## LaPdAlGa (Amm2), 1 + 1 superlattice
r²SCAN results
average distance from Al to its 3 nearest neighbors: 2.541 Å